Computed values

PET-OMat-S (machine-learned potential) predicts that HfNb2VN4 (P3m1) has a shear modulus (Hill average) of 136.8 GPa, a Young's modulus (Hill average) of 355.1 GPa, an elastic constant C11 of 499.1 GPa, an elastic constant C12 of 178.4 GPa, an elastic constant C13 of 183.7 GPa and an elastic constant C33 of 555.0 GPa.
PET-MAD-S 1.6 (machine-learned potential) gives In5Ga2As3Sb4 (R3m) a shear modulus (Hill average) of 24.17 GPa, a Young's modulus (Hill average) of 62.15 GPa, an elastic constant C11 of 82.56 GPa, an elastic constant C12 of 31.17 GPa, an elastic constant C13 of 28.09 GPa and an elastic constant C33 of 96.25 GPa.
PET-OMAD-S (machine-learned potential) gives Mg2CdZnSe4 (Amm2) a shear modulus (Hill average) of 15.94 GPa, a Young's modulus (Hill average) of 43.21 GPa, a Poisson's ratio (Hill average) of 0.355, a longitudinal speed of sound in a polycrystal of 4.023 km/s, a transverse speed of sound in a polycrystal of 1.907 km/s and an elastic Debye temperature of 216.5 K.
SevenNet-0 (machine-learned potential) gives ScTiMn4 (F-43m) a shear modulus (Hill average) of 36.32 GPa, a Young's modulus (Hill average) of 102.2 GPa, an elastic constant C11 of 219.7 GPa, an elastic constant C12 of 164.8 GPa, an elastic constant C44 of 43.77 GPa and a Poisson's ratio (Hill average) of 0.407.